Relaxed structures from a DFT study of Al(CH3CH(CH2)CH3)3 adsorbed on Al-terminated RuAl(100) precovered with 3.7 Cl per nm²

They can include metastable forms and reference structures, such as a clean host or a free molecule. Learned potentials proposed many of the starting structures, and made any amorphous part.

A slab (Al72Cl6Ru54), relaxed in rev-vdW-DF2 with the first 72 atoms held:
132
Lattice="12.6974 0 0 0 12.6974 0 0 0 25" pbc="T T F"
Al 0 0 6
Al 4.233 0 6
Al 8.465 0 6
Al 2.116 2.116 6
Al 6.349 2.116 6
Al 10.581 2.116 6
Al 0 4.233 6
Al 4.233 4.233 6
Al 8.465 4.233 6
Al 2.116 6.349 6
Al 6.349 6.349 6
Al 10.581 6.349 6
Al 0 8.465 6
Al 4.233 8.465 6
Al 8.465 8.465 6
Al 2.116 10.581 6
Al 6.349 10.581 6
Al 10.581 10.581 6
Ru 2.116 0 7.496
Ru 6.349 0 7.496
Ru 10.581 0 7.496
Ru 0 2.116 7.496
Ru 4.233 2.116 7.496
Ru 8.465 2.116 7.496
Ru 2.116 4.233 7.496
Ru 6.349 4.233 7.496
Ru 10.581 4.233 7.496
Ru 0 6.349 7.496
Ru 4.233 6.349 7.496
Ru 8.465 6.349 7.496
Ru 2.116 8.465 7.496
Ru 6.349 8.465 7.496
Ru 10.581 8.465 7.496
Ru 0 10.581 7.496
Ru 4.233 10.581 7.496
Ru 8.465 10.581 7.496
Al 0 0 8.993
Al 4.233 0 8.993
Al 8.465 0 8.993
Al 2.116 2.116 8.993
Al 6.349 2.116 8.993
Al 10.581 2.116 8.993
Al 0 4.233 8.993
Al 4.233 4.233 8.993
Al 8.465 4.233 8.993
Al 2.116 6.349 8.993
Al 6.349 6.349 8.993
Al 10.581 6.349 8.993
Al 0 8.465 8.993
Al 4.233 8.465 8.993
Al 8.465 8.465 8.993
Al 2.116 10.581 8.993
Al 6.349 10.581 8.993
Al 10.581 10.581 8.993
Ru 2.116 0 10.489
Ru 6.349 0 10.489
Ru 10.581 0 10.489
Ru 0 2.116 10.489
Ru 4.233 2.116 10.489
Ru 8.465 2.116 10.489
Ru 2.116 4.233 10.489
Ru 6.349 4.233 10.489
Ru 10.581 4.233 10.489
Ru 0 6.349 10.489
Ru 4.233 6.349 10.489
Ru 8.465 6.349 10.489
Ru 2.116 8.465 10.489
Ru 6.349 8.465 10.489
Ru 10.581 8.465 10.489
Ru 0 10.581 10.489
Ru 4.233 10.581 10.489
Ru 8.465 10.581 10.489
Al 4.246 0.004 11.959
Al 8.483 0.001 11.965
Al 12.69 0.01 11.964
Al 2.114 2.141 11.975
Al 6.34 2.103 11.951
Al 10.596 2.101 11.973
Al 0.012 4.215 11.973
Al 4.234 4.236 11.972
Al 8.486 4.239 11.967
Al 10.563 6.35 11.965
Al 2.102 6.353 11.959
Al 6.356 6.359 11.964
Al 8.45 8.45 11.973
Al 0.008 8.452 11.951
Al 4.234 8.49 11.975
Al 2.114 10.585 11.972
Al 6.337 10.564 11.973
Al 10.56 10.587 11.967
Ru 2.121 0.034 13.464
Ru 8.471 2.131 13.511
Ru 4.218 2.151 13.548
Ru 2.152 4.231 13.547
Ru 6.381 4.23 13.461
Ru 10.579 4.224 13.515
Ru 12.689 6.343 13.509
Ru 4.227 6.383 13.464
Ru 2.131 8.499 13.547
Ru 10.575 8.479 13.511
Ru 4.196 10.579 13.547
Ru 8.467 10.573 13.515
Ru 12.665 10.579 13.461
Ru 6.357 12.692 13.509
Ru 0.034 2.08 13.572
Ru 8.425 6.315 13.578
Ru 6.315 8.429 13.572
Ru 10.621 12.663 13.578
Al 4.223 0.011 14.755
Al 8.479 0.006 14.764
Al 6.345 2.129 14.75
Al 10.594 2.106 14.783
Al 0.011 4.22 14.767
Al 2.126 6.36 14.755
Al 10.567 6.355 14.764
Al 0.003 8.477 14.75
Al 8.452 8.455 14.783
Al 6.338 10.569 14.767
Al 4.293 4.295 14.89
Al 6.277 6.281 14.904
Al 2.055 10.644 14.89
Al 0.071 12.629 14.904
Al 2.137 2.141 15.004
Al 8.486 4.207 14.984
Al 4.211 8.49 15.004
Al 10.56 10.556 14.984
Cl 5.226 5.204 16.853
Cl 1.122 11.552 16.853
Cl 2.203 2.32 17.178
Cl 8.718 4.037 17.155
Cl 4.145 8.668 17.178
Cl 10.328 10.386 17.155

A slab (Al72Cl6Ru54), relaxed in rev-vdW-DF2 with the first 72 atoms held:
132
Lattice="12.6974 0 0 0 12.6974 0 0 0 25" pbc="T T F"
Al 0 0 6
Al 4.233 0 6
Al 8.465 0 6
Al 2.116 2.116 6
Al 6.349 2.116 6
Al 10.581 2.116 6
Al 0 4.233 6
Al 4.233 4.233 6
Al 8.465 4.233 6
Al 2.116 6.349 6
Al 6.349 6.349 6
Al 10.581 6.349 6
Al 0 8.465 6
Al 4.233 8.465 6
Al 8.465 8.465 6
Al 2.116 10.581 6
Al 6.349 10.581 6
Al 10.581 10.581 6
Ru 2.116 0 7.496
Ru 6.349 0 7.496
Ru 10.581 0 7.496
Ru 0 2.116 7.496
Ru 4.233 2.116 7.496
Ru 8.465 2.116 7.496
Ru 2.116 4.233 7.496
Ru 6.349 4.233 7.496
Ru 10.581 4.233 7.496
Ru 0 6.349 7.496
Ru 4.233 6.349 7.496
Ru 8.465 6.349 7.496
Ru 2.116 8.465 7.496
Ru 6.349 8.465 7.496
Ru 10.581 8.465 7.496
Ru 0 10.581 7.496
Ru 4.233 10.581 7.496
Ru 8.465 10.581 7.496
Al 0 0 8.993
Al 4.233 0 8.993
Al 8.465 0 8.993
Al 2.116 2.116 8.993
Al 6.349 2.116 8.993
Al 10.581 2.116 8.993
Al 0 4.233 8.993
Al 4.233 4.233 8.993
Al 8.465 4.233 8.993
Al 2.116 6.349 8.993
Al 6.349 6.349 8.993
Al 10.581 6.349 8.993
Al 0 8.465 8.993
Al 4.233 8.465 8.993
Al 8.465 8.465 8.993
Al 2.116 10.581 8.993
Al 6.349 10.581 8.993
Al 10.581 10.581 8.993
Ru 2.116 0 10.489
Ru 6.349 0 10.489
Ru 10.581 0 10.489
Ru 0 2.116 10.489
Ru 4.233 2.116 10.489
Ru 8.465 2.116 10.489
Ru 2.116 4.233 10.489
Ru 6.349 4.233 10.489
Ru 10.581 4.233 10.489
Ru 0 6.349 10.489
Ru 4.233 6.349 10.489
Ru 8.465 6.349 10.489
Ru 2.116 8.465 10.489
Ru 6.349 8.465 10.489
Ru 10.581 8.465 10.489
Ru 0 10.581 10.489
Ru 4.233 10.581 10.489
Ru 8.465 10.581 10.489
Al 10.57 10.59 11.95
Al 4.235 0.007 11.989
Al 2.123 2.107 11.963
Al 6.333 2.112 11.968
Al 10.566 2.135 11.959
Al 4.243 4.219 11.95
Al 8.488 4.215 11.963
Al 12.682 4.256 11.977
Al 10.587 6.335 11.983
Al 2.095 6.362 11.961
Al 6.337 6.36 11.964
Al 0.018 8.44 11.973
Al 4.25 8.476 11.966
Al 8.467 8.473 11.976
Al 2.121 10.599 11.961
Al 6.351 10.573 11.976
Al 0.009 12.685 11.958
Al 8.454 12.681 11.985
Ru 10.563 0.002 13.508
Ru 8.456 2.088 13.517
Ru 12.691 2.119 13.459
Ru 2.117 4.238 13.453
Ru 6.354 4.25 13.495
Ru 4.24 6.349 13.497
Ru 8.439 6.342 13.473
Ru 2.113 8.475 13.502
Ru 10.618 8.463 13.467
Ru -0.001 10.557 13.494
Ru 4.231 10.605 13.524
Ru 6.348 12.696 13.542
Ru 2.133 0.033 13.571
Ru 4.196 2.101 13.568
Ru 10.61 4.261 13.604
Ru 12.667 6.351 13.621
Ru 6.387 8.435 13.574
Ru 8.467 10.565 13.555
Al 12.686 12.69 14.743
Al 6.336 2.13 14.77
Al 10.582 2.111 14.763
Al 4.231 4.236 14.755
Al 8.459 4.223 14.759
Al 2.128 6.35 14.755
Al 4.234 8.474 14.758
Al 2.107 10.59 14.777
Al 6.347 10.572 14.791
Al 10.591 10.572 14.758
Al 2.057 2.172 14.9
Al 0.064 4.194 14.91
Al 10.507 6.414 14.92
Al 8.541 8.418 14.891
Al 4.247 0.001 15.017
Al 6.331 6.329 14.978
Al 0.027 8.475 14.985
Al 8.456 12.683 14.989
Cl 1.058 3.184 16.882
Cl 9.523 7.418 16.868
Cl 6.073 6.135 17.143
Cl 0.277 8.722 17.146
Cl 8.566 0.012 17.168
Cl 4.222 12.645 17.194

A slab (Al72Cl6Ru54), relaxed in rev-vdW-DF2 with the first 72 atoms held:
132
Lattice="12.6974 0 0 0 12.6974 0 0 0 25" pbc="T T F"
Al 0 0 6
Al 4.233 0 6
Al 8.465 0 6
Al 2.116 2.116 6
Al 6.349 2.116 6
Al 10.581 2.116 6
Al 0 4.233 6
Al 4.233 4.233 6
Al 8.465 4.233 6
Al 2.116 6.349 6
Al 6.349 6.349 6
Al 10.581 6.349 6
Al 0 8.465 6
Al 4.233 8.465 6
Al 8.465 8.465 6
Al 2.116 10.581 6
Al 6.349 10.581 6
Al 10.581 10.581 6
Ru 2.116 0 7.496
Ru 6.349 0 7.496
Ru 10.581 0 7.496
Ru 0 2.116 7.496
Ru 4.233 2.116 7.496
Ru 8.465 2.116 7.496
Ru 2.116 4.233 7.496
Ru 6.349 4.233 7.496
Ru 10.581 4.233 7.496
Ru 0 6.349 7.496
Ru 4.233 6.349 7.496
Ru 8.465 6.349 7.496
Ru 2.116 8.465 7.496
Ru 6.349 8.465 7.496
Ru 10.581 8.465 7.496
Ru 0 10.581 7.496
Ru 4.233 10.581 7.496
Ru 8.465 10.581 7.496
Al 0 0 8.993
Al 4.233 0 8.993
Al 8.465 0 8.993
Al 2.116 2.116 8.993
Al 6.349 2.116 8.993
Al 10.581 2.116 8.993
Al 0 4.233 8.993
Al 4.233 4.233 8.993
Al 8.465 4.233 8.993
Al 2.116 6.349 8.993
Al 6.349 6.349 8.993
Al 10.581 6.349 8.993
Al 0 8.465 8.993
Al 4.233 8.465 8.993
Al 8.465 8.465 8.993
Al 2.116 10.581 8.993
Al 6.349 10.581 8.993
Al 10.581 10.581 8.993
Ru 2.116 0 10.489
Ru 6.349 0 10.489
Ru 10.581 0 10.489
Ru 0 2.116 10.489
Ru 4.233 2.116 10.489
Ru 8.465 2.116 10.489
Ru 2.116 4.233 10.489
Ru 6.349 4.233 10.489
Ru 10.581 4.233 10.489
Ru 0 6.349 10.489
Ru 4.233 6.349 10.489
Ru 8.465 6.349 10.489
Ru 2.116 8.465 10.489
Ru 6.349 8.465 10.489
Ru 10.581 8.465 10.489
Ru 0 10.581 10.489
Ru 4.233 10.581 10.489
Ru 8.465 10.581 10.489
Al 4.252 4.219 11.947
Al 10.577 10.569 11.942
Al 4.214 0.006 11.994
Al 2.133 2.096 11.962
Al 6.348 2.113 11.973
Al 10.562 2.149 11.97
Al 8.494 4.213 11.97
Al 12.672 4.266 11.978
Al 10.587 6.319 11.992
Al 2.096 6.37 11.956
Al 6.338 6.359 11.964
Al 0.017 8.456 11.98
Al 4.249 8.478 11.968
Al 8.465 8.465 11.97
Al 2.115 10.606 11.971
Al 6.347 10.569 11.972
Al 0.025 12.682 11.965
Al 8.435 12.691 11.959
Ru 0 2.123 13.427
Ru 2.121 4.241 13.424
Ru 10.574 12.694 13.425
Ru 6.361 4.248 13.499
Ru 8.442 6.337 13.472
Ru 4.242 6.35 13.498
Ru 2.109 8.481 13.501
Ru 10.617 8.452 13.468
Ru 8.465 10.543 13.549
Ru 4.223 10.608 13.531
Ru 12.692 10.592 13.526
Ru 6.318 12.693 13.532
Ru 2.1 0.04 13.612
Ru 4.202 2.104 13.567
Ru 8.49 2.104 13.562
Ru 12.67 6.356 13.613
Ru 6.384 8.431 13.581
Ru 10.618 4.226 13.651
Al 4.232 4.237 14.748
Al 2.127 6.352 14.746
Al 10.59 10.574 14.74
Al 6.342 2.13 14.767
Al 8.463 4.242 14.783
Al 4.228 8.474 14.761
Al 2.1 10.591 14.795
Al 6.337 10.567 14.786
Al 8.459 12.672 14.752
Al 12.638 0.046 14.868
Al 10.649 2.05 14.89
Al 2.055 2.188 14.893
Al 0.08 4.194 14.904
Al 10.514 6.397 14.918
Al 8.542 8.396 14.894
Al 4.217 0.009 15.021
Al 6.33 6.326 14.98
Al 0.021 8.487 14.981
Cl 11.479 0.91 16.858
Cl 1.211 3.328 16.866
Cl 9.515 7.436 16.873
Cl 6.089 6.109 17.148
Cl 0.283 8.715 17.147
Cl 4.304 12.654 17.205

A slab (Al72Cl6Ru54), relaxed in rev-vdW-DF2 with the first 72 atoms held:
132
Lattice="12.6974 0 0 0 12.6974 0 0 0 25" pbc="T T F"
Al 0 0 6
Al 4.233 0 6
Al 8.465 0 6
Al 2.116 2.116 6
Al 6.349 2.116 6
Al 10.581 2.116 6
Al 0 4.233 6
Al 4.233 4.233 6
Al 8.465 4.233 6
Al 2.116 6.349 6
Al 6.349 6.349 6
Al 10.581 6.349 6
Al 0 8.465 6
Al 4.233 8.465 6
Al 8.465 8.465 6
Al 2.116 10.581 6
Al 6.349 10.581 6
Al 10.581 10.581 6
Ru 2.116 0 7.496
Ru 6.349 0 7.496
Ru 10.581 0 7.496
Ru 0 2.116 7.496
Ru 4.233 2.116 7.496
Ru 8.465 2.116 7.496
Ru 2.116 4.233 7.496
Ru 6.349 4.233 7.496
Ru 10.581 4.233 7.496
Ru 0 6.349 7.496
Ru 4.233 6.349 7.496
Ru 8.465 6.349 7.496
Ru 2.116 8.465 7.496
Ru 6.349 8.465 7.496
Ru 10.581 8.465 7.496
Ru 0 10.581 7.496
Ru 4.233 10.581 7.496
Ru 8.465 10.581 7.496
Al 0 0 8.993
Al 4.233 0 8.993
Al 8.465 0 8.993
Al 2.116 2.116 8.993
Al 6.349 2.116 8.993
Al 10.581 2.116 8.993
Al 0 4.233 8.993
Al 4.233 4.233 8.993
Al 8.465 4.233 8.993
Al 2.116 6.349 8.993
Al 6.349 6.349 8.993
Al 10.581 6.349 8.993
Al 0 8.465 8.993
Al 4.233 8.465 8.993
Al 8.465 8.465 8.993
Al 2.116 10.581 8.993
Al 6.349 10.581 8.993
Al 10.581 10.581 8.993
Ru 2.116 0 10.489
Ru 6.349 0 10.489
Ru 10.581 0 10.489
Ru 0 2.116 10.489
Ru 4.233 2.116 10.489
Ru 8.465 2.116 10.489
Ru 2.116 4.233 10.489
Ru 6.349 4.233 10.489
Ru 10.581 4.233 10.489
Ru 0 6.349 10.489
Ru 4.233 6.349 10.489
Ru 8.465 6.349 10.489
Ru 2.116 8.465 10.489
Ru 6.349 8.465 10.489
Ru 10.581 8.465 10.489
Ru 0 10.581 10.489
Ru 4.233 10.581 10.489
Ru 8.465 10.581 10.489
Al 4.239 0.014 11.967
Al 12.689 0.019 11.955
Al 2.124 2.126 11.98
Al 6.34 2.1 11.957
Al 10.587 2.098 11.967
Al 0.015 4.246 11.972
Al 4.229 4.234 11.976
Al 8.482 4.23 11.968
Al 2.095 6.342 11.967
Al 10.572 6.336 11.958
Al 6.351 6.356 11.961
Al 0.01 8.455 11.962
Al 4.224 8.483 11.974
Al 8.436 8.465 11.974
Al 2.131 10.583 11.953
Al 6.365 10.563 11.972
Al 10.568 10.588 11.961
Al 8.475 12.693 11.984
Ru 0.001 10.587 13.449
Ru 2.122 0.026 13.519
Ru 0.024 2.126 13.521
Ru 8.47 2.111 13.521
Ru 6.378 4.225 13.46
Ru 10.574 4.223 13.5
Ru 4.223 6.382 13.465
Ru 10.571 8.459 13.459
Ru 4.239 10.577 13.506
Ru 6.378 12.686 13.513
Ru 4.22 2.152 13.562
Ru 2.147 4.22 13.569
Ru 8.424 6.317 13.557
Ru 12.683 6.382 13.559
Ru 6.309 8.426 13.567
Ru 2.103 8.473 13.553
Ru 8.495 10.591 13.567
Ru 10.568 12.662 13.566
Al 4.255 0.004 14.76
Al 6.352 2.119 14.759
Al 10.593 2.107 14.77
Al 12.694 4.243 14.77
Al 2.127 6.346 14.775
Al 10.549 6.346 14.762
Al 8.453 8.453 14.765
Al 2.115 10.605 14.755
Al 6.357 10.565 14.776
Al 0.001 12.695 14.759
Al 4.297 4.297 14.894
Al 6.28 6.279 14.895
Al 12.654 8.527 14.885
Al 10.635 10.522 14.897
Al 8.466 0.013 15.008
Al 2.122 2.119 15.01
Al 8.484 4.2 14.976
Al 4.201 8.489 14.988
Cl 5.22 5.21 16.855
Cl 11.671 9.507 16.871
Cl 8.748 4.198 17.144
Cl 2.062 2.055 17.191
Cl 4.096 8.708 17.161
Cl 8.406 12.674 17.185

A slab (Al73C12Cl6H27Ru54), relaxed in rev-vdW-DF2 with the first 72 atoms held:
172
Lattice="12.6974 0 0 0 12.6974 0 0 0 32.5" pbc="T T F"
Al 0 0 6
Al 4.233 0 6
Al 8.465 0 6
Al 2.116 2.116 6
Al 6.349 2.116 6
Al 10.581 2.116 6
Al 0 4.233 6
Al 4.233 4.233 6
Al 8.465 4.233 6
Al 2.116 6.349 6
Al 6.349 6.349 6
Al 10.581 6.349 6
Al 0 8.465 6
Al 4.233 8.465 6
Al 8.465 8.465 6
Al 2.116 10.581 6
Al 6.349 10.581 6
Al 10.581 10.581 6
Ru 2.116 0 7.496
Ru 6.349 0 7.496
Ru 10.581 0 7.496
Ru 0 2.116 7.496
Ru 4.233 2.116 7.496
Ru 8.465 2.116 7.496
Ru 2.116 4.233 7.496
Ru 6.349 4.233 7.496
Ru 10.581 4.233 7.496
Ru 0 6.349 7.496
Ru 4.233 6.349 7.496
Ru 8.465 6.349 7.496
Ru 2.116 8.465 7.496
Ru 6.349 8.465 7.496
Ru 10.581 8.465 7.496
Ru 0 10.581 7.496
Ru 4.233 10.581 7.496
Ru 8.465 10.581 7.496
Al 0 0 8.993
Al 4.233 0 8.993
Al 8.465 0 8.993
Al 2.116 2.116 8.993
Al 6.349 2.116 8.993
Al 10.581 2.116 8.993
Al 0 4.233 8.993
Al 4.233 4.233 8.993
Al 8.465 4.233 8.993
Al 2.116 6.349 8.993
Al 6.349 6.349 8.993
Al 10.581 6.349 8.993
Al 0 8.465 8.993
Al 4.233 8.465 8.993
Al 8.465 8.465 8.993
Al 2.116 10.581 8.993
Al 6.349 10.581 8.993
Al 10.581 10.581 8.993
Ru 2.116 0 10.489
Ru 6.349 0 10.489
Ru 10.581 0 10.489
Ru 0 2.116 10.489
Ru 4.233 2.116 10.489
Ru 8.465 2.116 10.489
Ru 2.116 4.233 10.489
Ru 6.349 4.233 10.489
Ru 10.581 4.233 10.489
Ru 0 6.349 10.489
Ru 4.233 6.349 10.489
Ru 8.465 6.349 10.489
Ru 2.116 8.465 10.489
Ru 6.349 8.465 10.489
Ru 10.581 8.465 10.489
Ru 0 10.581 10.489
Ru 4.233 10.581 10.489
Ru 8.465 10.581 10.489
Al 2.115 2.114 11.944
Al 10.587 6.344 11.948
Al 6.358 2.11 11.952
Al 10.571 2.119 11.953
Al 0 4.236 11.968
Al 4.231 4.248 11.972
Al 8.466 4.223 11.982
Al 6.343 6.35 11.951
Al 2.115 6.377 11.98
Al 0.032 8.457 11.98
Al 4.214 8.485 12.013
Al 8.461 8.47 11.968
Al 2.127 10.554 11.999
Al 6.331 10.58 11.972
Al 10.579 10.585 11.952
Al 0.003 12.691 11.953
Al 4.241 12.685 11.985
Al 8.461 12.695 11.98
Ru 2.139 0.004 13.516
Ru 6.362 0.001 13.514
Ru 10.557 0.004 13.504
Ru 4.236 2.141 13.47
Ru 8.463 2.113 13.526
Ru 12.694 2.134 13.476
Ru 2.116 4.219 13.514
Ru 6.349 4.218 13.502
Ru 10.577 4.23 13.513
Ru 4.233 6.348 13.507
Ru 8.474 6.341 13.487
Ru 12.691 6.315 13.514
Ru 6.378 8.466 13.518
Ru 10.558 8.461 13.488
Ru 0.008 10.576 13.511
Ru 8.459 10.577 13.529
Ru 4.215 10.607 13.591
Ru 2.142 8.485 13.783
Al 12.684 0.025 14.721
Al 6.37 6.321 14.732
Al 2.124 2.113 14.759
Al 6.342 2.113 14.777
Al 10.579 2.122 14.771
Al 2.112 6.276 14.788
Al 10.568 6.34 14.769
Al 12.621 8.434 14.773
Al 6.346 10.591 14.795
Al 10.577 10.582 14.753
Al 4.268 0.067 14.943
Al 4.352 8.463 14.918
Al 2.075 10.682 14.947
Al 4.238 4.242 14.959
Al 8.461 4.231 14.971
Al 12.687 4.201 14.959
Al 8.48 8.446 14.963
Al 8.46 12.693 14.984
H 5.144 7.766 16.613
Al 2.361 8.694 16.704
H 2.013 11.682 16.703
Cl 4.334 0.641 17.081
Cl 12.592 3.839 17.126
Cl 8.431 4.262 17.144
Cl 4.201 4.379 17.143
H 1.049 6.465 17.092
Cl 8.737 8.282 17.143
H 6.512 9.902 17.142
H 0.007 7.846 17.185
C 2.071 10.704 17.244
Cl 8.586 12.65 17.165
C 4.31 8.14 17.259
H 11.984 10.012 17.329
H 12.073 11.797 17.294
C 1.004 7.481 17.545
H 3.954 7.155 17.626
H 5.084 10.908 17.598
H 3.075 10.826 17.684
C 5.782 10.134 17.945
C 12.268 10.902 17.916
C 5.079 8.859 18.405
C 1.023 10.864 18.384
H 1.235 0.333 18.559
H 5.873 8.153 18.711
H 6.384 10.577 18.752
H 11.581 10.965 18.773
H 11.751 6.128 18.997
H 1.455 5.164 19.081
C 0.906 7.271 19.082
H 1.124 10.002 19.064
H 2.848 6.246 19.243
H 11.502 7.877 19.224
C 1.337 12.131 19.191
C 1.796 6.108 19.532
C 12.148 7.027 19.496
H 3.415 9.833 19.469
H 1.256 8.179 19.605
C 4.222 9.108 19.649
H 2.366 12.12 19.58
H 3.769 8.176 20.015
H 0.646 12.235 20.041
H 4.845 9.517 20.459
H 1.76 5.999 20.626
H 12.067 6.874 20.584

A slab (Al73C12Cl6H27Ru54), relaxed in rev-vdW-DF2 with the first 72 atoms held:
172
Lattice="12.6974 0 0 0 12.6974 0 0 0 32.5" pbc="T T F"
Al 0 0 6
Al 4.233 0 6
Al 8.465 0 6
Al 2.116 2.116 6
Al 6.349 2.116 6
Al 10.581 2.116 6
Al 0 4.233 6
Al 4.233 4.233 6
Al 8.465 4.233 6
Al 2.116 6.349 6
Al 6.349 6.349 6
Al 10.581 6.349 6
Al 0 8.465 6
Al 4.233 8.465 6
Al 8.465 8.465 6
Al 2.116 10.581 6
Al 6.349 10.581 6
Al 10.581 10.581 6
Ru 2.116 0 7.496
Ru 6.349 0 7.496
Ru 10.581 0 7.496
Ru 0 2.116 7.496
Ru 4.233 2.116 7.496
Ru 8.465 2.116 7.496
Ru 2.116 4.233 7.496
Ru 6.349 4.233 7.496
Ru 10.581 4.233 7.496
Ru 0 6.349 7.496
Ru 4.233 6.349 7.496
Ru 8.465 6.349 7.496
Ru 2.116 8.465 7.496
Ru 6.349 8.465 7.496
Ru 10.581 8.465 7.496
Ru 0 10.581 7.496
Ru 4.233 10.581 7.496
Ru 8.465 10.581 7.496
Al 0 0 8.993
Al 4.233 0 8.993
Al 8.465 0 8.993
Al 2.116 2.116 8.993
Al 6.349 2.116 8.993
Al 10.581 2.116 8.993
Al 0 4.233 8.993
Al 4.233 4.233 8.993
Al 8.465 4.233 8.993
Al 2.116 6.349 8.993
Al 6.349 6.349 8.993
Al 10.581 6.349 8.993
Al 0 8.465 8.993
Al 4.233 8.465 8.993
Al 8.465 8.465 8.993
Al 2.116 10.581 8.993
Al 6.349 10.581 8.993
Al 10.581 10.581 8.993
Ru 2.116 0 10.489
Ru 6.349 0 10.489
Ru 10.581 0 10.489
Ru 0 2.116 10.489
Ru 4.233 2.116 10.489
Ru 8.465 2.116 10.489
Ru 2.116 4.233 10.489
Ru 6.349 4.233 10.489
Ru 10.581 4.233 10.489
Ru 0 6.349 10.489
Ru 4.233 6.349 10.489
Ru 8.465 6.349 10.489
Ru 2.116 8.465 10.489
Ru 6.349 8.465 10.489
Ru 10.581 8.465 10.489
Ru 0 10.581 10.489
Ru 4.233 10.581 10.489
Ru 8.465 10.581 10.489
Al 8.47 4.213 11.946
Al 4.232 0.007 11.968
Al 2.112 2.119 11.982
Al 6.344 2.119 11.961
Al 10.593 2.119 11.981
Al 4.223 4.218 11.962
Al 12.696 4.231 11.969
Al 2.107 6.338 11.964
Al 6.324 6.363 11.964
Al 10.576 6.353 11.964
Al 0.012 8.461 11.96
Al 4.255 8.455 11.959
Al 8.467 8.486 11.978
Al 2.103 10.598 11.952
Al 6.37 10.565 11.97
Al 10.57 10.61 11.975
Al 8.475 12.679 11.99
Al 12.692 12.695 11.982
Ru 2.146 0.023 13.542
Ru 0.014 2.122 13.549
Ru 8.475 2.1 13.519
Ru 2.109 4.217 13.53
Ru 6.342 4.252 13.491
Ru 10.576 4.263 13.529
Ru 4.234 6.341 13.515
Ru 8.425 6.348 13.452
Ru 12.664 6.366 13.533
Ru 2.118 8.468 13.48
Ru 10.617 8.484 13.482
Ru 4.235 10.585 13.463
Ru 12.691 10.551 13.53
Ru 6.345 12.693 13.498
Ru 10.565 0.021 13.579
Ru 4.212 2.081 13.551
Ru 6.383 8.438 13.585
Ru 8.472 10.569 13.591
Al 8.451 4.236 14.738
Al 6.345 2.123 14.752
Al 4.232 4.216 14.774
Al 12.688 4.257 14.808
Al 2.103 6.35 14.762
Al 4.227 8.473 14.753
Al 2.125 10.591 14.752
Al 6.328 10.586 14.792
Al 10.594 10.583 14.837
Al 0.018 12.679 14.778
Al 8.43 0.012 14.94
Al 10.599 2.159 14.862
Al 10.508 6.408 14.858
Al 8.541 8.407 14.885
Al 2.116 2.117 15.001
Al 6.326 6.327 14.982
Al 0.045 8.439 14.958
Al 4.261 12.656 14.974
H 11.445 5.011 16.934
Cl 9.559 7.264 16.864
H 10.267 11.396 16.921
H 9.858 2.801 16.973
H 11.401 1.835 17.11
Cl 0.5 8.209 17.119
H 11.159 9.802 17.14
Cl 4.462 12.076 17.091
Cl 8.026 0.159 17.196
Cl 2.204 2.212 17.186
H 0.22 3.955 17.165
Cl 6.114 6.099 17.152
H 12.354 0.006 17.462
C 10.565 10.593 17.631
C 10.612 2.377 17.681
C 12.087 4.5 17.669
H 0.59 11.188 17.703
H 9.63 10.134 17.988
C 12.626 11.918 18.198
H 12.56 5.287 18.277
C 11.257 3.518 18.5
C 11.376 11.239 18.759
Al 9.576 1.095 18.862
H 10.429 4.102 18.944
H 0.514 12.422 18.982
H 7.636 2.668 19.162
H 0.213 2.312 19.261
H 11.729 10.407 19.4
H 5.907 0.754 19.59
C 12.105 2.955 19.647
C 10.491 12.177 19.6
C 8.278 2.171 19.919
H 9.693 11.568 20.067
H 7.134 12.268 20.093
H 12.569 3.767 20.226
H 11.498 2.36 20.348
C 6.513 0.414 20.443
H 8.854 2.999 20.378
H 11.09 12.548 20.455
C 7.384 1.541 21.002
H 5.828 0.021 21.21
H 6.698 2.323 21.382
H 8.893 0.239 21.896
C 8.211 1.052 22.194
H 8.822 1.865 22.615
H 7.564 0.665 22.996
